r2SCAN+rVV10 with HSE06 band edges run on Pn-3m Cu2O(111) on R-3m CuInO2(01-12) finished: VBM of the film relative to the substrate = 0.424 eV, CBM of the film relative to the substrate = 0.689 eV
r2SCAN+rVV10 with HSE06 band edges run on I4/mmm PbF4(001) on P63/mmc Zr2N2S(0001) finished: VBM of the film relative to the substrate = -3.24 eV, CBM of the film relative to the substrate = -0.919 eV
r2SCAN meta-GGA run on SrSi₂ (space group P4₃32) finished: net magnetization = 0.0 μB per atom
r2SCAN+rVV10 with HSE06 band edges run on cubic MgS(100) grown on orthorhombic Ca₂Ge(001) finished: VBM of the film relative to the substrate = -3.02 eV, CBM of the film relative to the substrate = 0.124 eV
r2SCAN+rVV10 run on polar orthorhombic ZrO₂(110)/1:2 ordered perovskite Ba₃MgNb₂O₉(112̄0) stack finished: interfacial work of separation = 1.89 J/m^2, closest atomic contact across the interface = 1.99 Å, interface dipole potential step ΔV = -0.286 eV
r2SCAN+rVV10 run on orthorhombic Nb₂B₃(010)/hexagonal Ru(0001) stack finished: interfacial work of separation = 4.77 J/m^2, closest atomic contact across the interface = 2.46 Å, contact potential difference (CPD) = -1.07 eV
r2SCAN+rVV10 run on TaNbO₂N₂ (space group P2₁), partner: Ag(001) finished: r2SCAN+rVV10 work of adhesion W_ad with Ag(001) = 1.01 J/m^2, W_ad/W_coh with Ag(001) (r²SCAN+rVV10) = 0.39
r2SCAN+rVV10 run on Pmn21 AgCu2PS4(010) on R-3m KPrS2(0001) finished: interfacial work of separation = 0.211 J/m^2, closest atomic contact across the interface = 3.23 Å, interface dipole potential step ΔV = 1.23 eV
HSE06 + spin-orbit coupling run on Ge/Ga₀.₈₇₅Al₀.₁₂₅As interface grown on Ge(110) finished: VBM of the first layer relative to the second layer = 0.673 eV, calculated E_g(first layer) = 0.716 eV, calculated E_g(second layer) = 1.44 eV
r2SCAN+rVV10 with HSE06 band edges run on tetragonal SrO₂(001) grown on orthorhombic MgTe₂O₅(001) finished: VBM of the film relative to the substrate = -0.927 eV, CBM of the film relative to the substrate = 0.506 eV
r2SCAN+rVV10 with HSE06 band edges run on Cu₂WS₄/WSeS heterobilayer (remark: this method failed a lab check: barrier for holes) finished: VBM of the bottom layer relative to the top layer = 0.427 eV
r2SCAN+rVV10 run on Pm-3m HfRu(110) on P4mm BaTiO3(110) finished: closest atomic contact across the interface = 2.08 Å, interface dipole potential step ΔV = 0.756 eV